| Crystal | System | Theory | Remark | ε(+3/+1) − E_VBM (orthorhombic Hf0.5Zr0.5O2) [eV] |
|---|---|---|---|---|
| V_O + N near the interface of o-Hf0.5Zr0.5O2(100) on amorphous SiO2 | offset 0.7 Å from interface no. 1 toward the interior of the orthorhombic Hf0.5Zr0.5O2 | TASK | one site in one model; the defect moves or rebonds away from this site; includes a wider rearrangement of the stack; the same calculation in HSE06 missed its lab check | 1.74 |